First-principles data

Calculations on ScIn(AsO₄)₂ (#119) (at T = 300 K) with r²SCAN yield a frequency at 50% cumulative lattice thermal conductivity of 78 1/cm and a frequency at 90% cumulative lattice thermal conductivity of 205 1/cm.
With r²SCAN, we obtain for Pb3P4O13 (P-1) (at 300 K) a frequency at 50% cumulative lattice thermal conductivity of 30 1/cm and a frequency at 90% cumulative lattice thermal conductivity of 415 1/cm.
With r²SCAN, we obtain for NaGaGe₂O₆ pyroxene (at T = 300 K) a frequency at 50% cumulative lattice thermal conductivity of 66 1/cm and a frequency at 90% cumulative lattice thermal conductivity of 206 1/cm.
With r²SCAN, we obtain for La₂H₄S (#166) (at T = 300 K) a frequency at 50% cumulative lattice thermal conductivity of 85 1/cm and a frequency at 90% cumulative lattice thermal conductivity of 153 1/cm.